[HSE06@PBE] W3MoSe8 (Pmm2), neutral Se vacancy (site 1 of 4), 24-atom cell: calculated largest Eg near the Fermi energy = 1.079 eV, calculated energy of the lowest unoccupied state relative to the highest occupied state = 1.079 eV
[LDA] Li2Mo6P3Cl3 (Pm), neutral Mo vacancy (site 2 of 6), 28-atom cell, from the pure elements (remark: doubtful: it includes the strain energy of another functional's geometry): ΔEf = 1.14 eV
[GGA-PBEsol] ordered Sn0.5Ge0.5O2 (P-421m), substitutional vanadium impurity at the Sn site, doped with 12.5% vanadium: net magnetic moment of the simulation cell (spin only) = 1 μ_B, largest single-site spin moment (m_max) = 0.945 μ_B
[GGA-PBE] GeBiSbTe4 (R3m), sheet, 1L (remark: doubtful): E_vac − E_VBM = 5.08 eV
[LDA] CrWSe4 (P-6m2), neutral Se vacancy (VSe) (next to 3 Cr), 24-atom host supercell (remark: doubtful): net magnetic moment of the simulation cell (spin only) = 4.069 μ_B, largest single-site spin moment (m_max) = 1.553 μ_B
[GGA-PBEsol] PtNiGeSi (P21/m) (remark: without LO-TO splitting): highest Γ-point phonon frequency = 372 cm-1
[MACE-MPA-0 (machine-learned potential)] Pb4S2TeSe (Fmm2): V/N = 30.9 Å3/atom
[HSE06@PBE] Bi2O2Se (I4/mmm): calculated bandgap energy = 1.05 eV
[PBE+D3(BJ)] PtHfS4 (P2/m), sheet, 1L (remark: doubtful: the cell's symmetry or starting geometry may have kept it from a lower structure): EA = 5.18 eV
[GGA-PBEsol] rock-salt ZrC (Fm-3m), (001) surface, 9.3 Å film: average DOS within approximately ±0.2 eV of the Fermi level = 0.186 states/eV per atom
[PBE0@PBE] Li4NH, (001) film, with a thickness of about 10 Å: calculated bandgap energy = 2.56 eV
[rigid-ion Morse (force field)] SnGeSi2O8 (C2): maximum phonon frequency at Γ (simulation cell) = 1075 cm-1
[PET-MAD-S 1.6 (machine-learned potential)] Hf2SSe2Te (P3m1), neutral Se-on-S antisite defect (SeS), 24-site supercell, all Δμ = 0 relative to the elemental phases (remark: doubtful: it includes the strain energy of another functional's geometry): ΔEf = 0.34 eV
[GGA-PBE] Li3Au (Fm-3m): average DOS within approximately ±0.4 eV of the Fermi level = 0.333 states/eV per atom
[HSE] Li3PSe4 (I-42m), (1 0 0)-oriented surface, film 6.0 angstroms in thickness: calculated bandgap energy = 2.85 eV
[LDA] C (R-3m), sheet, 3 monolayers: cleaving energy = 0.59 J/m^2
[LDA] CdHf2 (I4/mmm), (0 0 1)-oriented surface, film 20.6 angstroms in thickness (remark: doubtful: it includes the strain energy of another functional's geometry): surface energy per unit area = 2.74 J/m^2
[GGA-PBEsol] PbSn3Co4Nb4 (P-43m), neutral Nb vacancy (VNb) (site 1 of 2), 24-atom host supercell: net magnetic moment of the simulation cell (spin only) = 0.926 μ_B, largest single-site spin moment (m_max) = 0.236 μ_B
[WC] hcp Tl, (11-20)-oriented surface, film 5.2 angstroms in thickness (remark: doubtful): average DOS within approximately ±0.2 eV of the Fermi level = 0.717 states/eV per atom
[optB86b-vdW] Al4CuZnO8 (F-43m) (remark: doubtful: it includes the strain energy of another functional's geometry): E_mix (ref. CuAl2O4 and ZnAl2O4, both I41/amd) = 2.148 meV per atom
[r²SCAN] InGd3N (Pm-3m) (remark: doubtful): average DOS within approximately ±0.4 eV of the Fermi level = 0.318 states/eV per atom, DOS spin polarization near EF = 40.10 %
[r²SCAN] ordered SnS1.5Se0.5 (R-3m): formation energy = -0.49 eV/atom
[r²SCAN] Sn2CSi5 (Cmm2), neutral Sn vacancy, 32-atom cell, from the pure elements (remark: doubtful: it includes the strain energy of another functional's geometry): ΔEf = 1.37 eV
[GGA-PBE] NiPdSi2 (P21/m): V/N = 13.7 Å3/atom
[r²SCAN] TiNbB2 (Amm2), neutral Nb vacancy, 28-atom cell, from the pure elements: ΔEf = 5.19 eV
[LDA] ordered GaSe0.75S0.25 (P3m1), neutral Ga-on-S antisite defect (GaS), (0001) biaxial strain ε = -2.4%, 32-atom cell, relative to the pure elements (remark: doubtful: it includes the strain energy of another functional's geometry): ΔEf = 3.25 eV
[SCAN] Al2Ga (I4/mmm) (remark: doubtful): Fermi-surface average of vF = 12.31 10⁵ m/s
[GGA-PBEsol] Al2MgS4 (Fd-3m): density = 2.622 g/cm3, mean nearest-neighbour distance = 2.413 Å, cell parameter a = 10.15 Å, average distance from Mg to its 4 nearest neighbors = 2.408 Å
[PBE0@PBE] AgTlSe (Pnma), (010) surface, 9.2 Å film: EA = 3.19 eV
[r2SCAN+D3(BJ)] Ta2Mo2SSe7 (P3m1): formation energy = -0.87 eV/atom
[rev-vdW-DF2] In2Sb6Se6TeS5, sheet (remark: doubtful): EA = 4.59 eV
[GGA-PBEsol] WHfO5 (Pmma), neutral O vacancy (VO) (site 4 of 4), 28-site supercell, all Δμ = 0 relative to the elemental phases (remark: doubtful: it includes the strain energy of another functional's geometry): ΔEf = 5.27 eV